Calculated properties

crystal	system	theory	remark	minimum activation energy over directions, referenced to bulk diffusion [eV]	difference between grain-boundary and bulk activation energies plus segregation energy (lowest-barrier direction) [eV]
Fe diffusion along the coincident-site Cu(111)/Si<sub>3</sub>N<sub>4</sub>(0001) heterointerface (β-Si<sub>3</sub>N<sub>4</sub>)	commensurate 9:1 interface supercell, rotated 0°, Si<sub>3</sub>N<sub>4</sub> strained -0.3%/-0.3%	RPBE	the same calculation in r2SCAN missed its lab check; an idealized interface; may depend on the cell's width	0.15	-0.29